[GGA-PBEsol] (110) antiperovskite CSc₃Sn surface: surface energy per unit area = 1.9 J/m^2
[r²SCAN] (110) β-GaLiO₂ surface: ionization energy = 5.2 eV
[r²SCAN] Mo₃N₂ (molybdenum nitride) [Immm], (150) face: E_vac − E_F = 3.9 eV
[r2SCAN+rVV10] WIn₃₁Sn₁₆S₁₆ (tungsten indium tin sulfide) [P2]: heat of formation = -0.2 eV per atom